Q: What does GGA-PBEsol give for cubic NaLiAu₄ (space group F4̄3m, no. 216)?
A: The resistivity at 300 K of a square wire 8 nm wide is 30.6 μΩ cm.

Q: What does GGA-PBEsol give for hexagonal Sc₂MoC₂N (space group P6₃/mmc, no. 194)?
A: The resistivity at 300 K of a square wire 8 nm wide is 122.6 μΩ cm.

Q: What does GGA-PBEsol give for C15 YIr₂ (space group Fd3̄m, no. 227)?
A: The resistivity at 300 K of a square wire 8 nm wide is 106.7 μΩ cm.

Task: estimate the GGA-PBEsol result for epsilon-Ti2N (space group P42/mnm).
Answer: resistivity at 300 K of a square wire 8 nm wide 17.9 μΩ cm

Task: estimate the GGA-PBEsol result for TaIn5S2 (space group P-6m2).
Answer: resistivity at 300 K of a square wire 8 nm wide 26.0 μΩ cm

Q: What does GGA-PBEsol give for tetragonal Pd₃Be (space group P4/mmm, no. 123)?
A: The resistivity at 300 K of a square wire 8 nm wide is 7.8 μΩ cm.

Task: estimate the GGA-PBEsol result for Pd5PbSi (space group P4/mmm).
Answer: resistivity at 300 K of a square wire 8 nm wide 45.4 μΩ cm

Q: What does GGA-PBEsol give for Li2ZnAl (space group F-43m)?
A: The resistivity at 300 K of a square wire 8 nm wide is 17.5 μΩ cm.

Task: estimate the GGA-PBEsol result for rhombohedral PdTe (space group R3m, no. 160).
Answer: resistivity at 300 K of a square wire 8 nm wide 26.0 μΩ cm

Q: What does GGA-PBEsol give for YbRhIn5 (space group P4/mmm)?
A: The resistivity at 300 K of a square wire 8 nm wide is 26.1 μΩ cm.

Task: estimate the GGA-PBEsol result for tetragonal Ca₃Cd₄ (space group I4/mmm, no. 139).
Answer: resistivity at 300 K of a square wire 8 nm wide 21.7 μΩ cm

Q: What does GGA-PBEsol give for tetragonal YPt₅P (space group P4/mmm, no. 123)?
A: The resistivity at 300 K of a square wire 8 nm wide is 48.1 μΩ cm.